2,2,6,6-tetramethyl-3,5-heptanedione (enol) adsorbed on amorphous SiO2 with 4.1 Si-CH3 per nm² (intact molecule, surface coverage 0.34 nm^-2) was studied in r²SCAN+rVV10 (remark: one small patch, and a learned potential made the glass; at best metastable, as a reacted form is lower in r2SCAN+rVV10), where its net charge of the adsorbed species by Bader partitioning equals 0.00 e and its ΔE_vac on adsorption equals -0.21 eV.
XeF₂ on Ru(0001)-(1×1)-H with H in fcc hollow sites (intact molecule, surface coverage 0.99 nm^-2) was studied in r²SCAN+rVV10 (remark: at best metastable, as a reacted form is lower in r2SCAN+rVV10), where its net charge of the adsorbed species by Bader partitioning equals -0.03 e and its work function change upon adsorption equals -0.03 eV.
Within rev-vdW-DF2, AlH3Br adsorbed on Al-terminated Al3Ti(110) (remark: some starts fell apart, so it may be short-lived) is found to have a net charge of the adsorbed species by Bader analysis of -1.80 e, an adsorption-induced work function shift Δφ for a surface area of 1.4 nm² per adsorbate of 0.32 eV and a largest harmonic frequency of the adsorbed species of 1299 cm-1.
Zr(NMe2)4 adsorbed on hydroxylated hexagonal La2O3(0001), with 10.0 OH per nm² (intact molecule, surface coverage 0.83 nm^-2) was studied in r²SCAN+rVV10 (remark: one of several forms of this termination; the surface is metastable, as it has a lower form), where its net charge of the adsorbed species by Bader partitioning equals -0.08 e and its ΔE_vac on adsorption equals 0.98 eV.